First-principles data

Q: What does RPBE//rev-vdW-DF2 give for the reaction MoCl5* → MoCl4* + Cl* on Mo(110) precovered with 23.2 B per nm² (1.12 nm² cell) (remark: the clean surface's value is doubtful; the saddle is mainly another motion than the bond's breaking; it binds differently on the clean surface; further bonds break past the saddle)?
A: The transition-state energy relative to that on the clean surface, both referenced to the gas phase is 4.33 eV.